## a C dangling bond (backed by three Si) with Al in place of the C near the interface of SiO2 on the polar faces of 4H-SiC, 0.9 Å into the 4H-SiC from interface 2, the C face, (000-1), of 4H-SiC against SiO2
TASK results
remark: one site in one model; shallow levels aren't counted; includes a wider rearrangement of the stack; its depth differs with its charge
equilibrium charge state for E<sub>F</sub> = E<sub>VBM</sub> of 4H-SiC: 3 e
most stable charge state when E<sub>F</sub> lies at the CBM of 4H-SiC: -1 e